Simulation summary

monoclinic V6CS2 (space group C2/m, no. 12), neutral missing sulfur atom (Va_{S}), μ_S at the S-rich limit; r2SCAN; defect formation enthalpy ΔH_f: 2.96 eV
(010)-oriented orthorhombic La2Sn5 surface (space group Cmmm, no. 65), Sn-terminated, with La beneath; r2SCAN; mean in-plane tensile surface stress: -1.4 N/m
(010)-oriented orthorhombic LiSrBS3 surface (space group Pnma, no. 62), terminated by a half layer of Li, with S beneath, from the bulk band edges; HSE06; electron affinity: 2.61 eV
LaPdAl4 (space group Cmcm), (010) surface, ending in half a plane of Al over Al; r2SCAN; mean in-plane tensile surface stress: -0.1 N/m
orthorhombic Ba4B2ON4 (space group Cmce, no. 64), carbon at the nitrogen position (C_{N}); r2SCAN with HSE06 band edges; number of singly occupied orbitals in the +1 charge state: 2; number of singly occupied orbitals in the 0 charge state: 1; number of singly occupied orbitals in the -1 charge state: 0.00
spinel Y2MgS4 (space group Fd-3m, no. 227), magnesium interstitial (Mg_{i}); r2SCAN with HSE06 band edges (remark: further charges may be stable); number of singly occupied orbitals in the +2 charge state: 0.00; number of singly occupied orbitals in the +1 charge state: 1
low quartz (SiO2), hafnium–hydrogen complex (Hf_{Si}–H_{i}); PBE0; trap level E_t − E_v (+/-): 5.26 eV
Cu2CdSiSe4 (space group Pmn21); r2SCAN; calculated band gap: 0.80 eV
(101)-oriented tetragonal Mg3Pd4In surface (space group I4/mmm, no. 139), terminated by a half layer of Mg, with Pd, Mg, Pd and In beneath; r2SCAN; mean in-plane tensile surface stress: 1.0 N/m
(100)-oriented pyrite-type SnO2 surface (space group Pa-3, no. 205), O-terminated, with Sn beneath, from the bulk band edges; r2SCAN; electron affinity: 6.69 eV; vs measured: SnO2 (P42/mnm): electron affinity 4.45 eV
tetragonal Mg2NiRh5B2 (space group P4/mbm, no. 127), isolated Ga solute atom; r2SCAN (remark: it replaces Ni); solution enthalpy at the solid solubility limit: -0.16 eV; solute relaxation volume: 2.8 Å³ per solute atom
tetragonal BaNb4O6 (space group P4/mmm, no. 123), neutral missing niobium atom (V_{Nb}), in the niobium-rich limit, 2e position at fractional coordinates 0, 0.5, 0.5; r2SCAN; unrelaxed defect formation energy: 3.42 eV; net moment change: 0.0 μ_B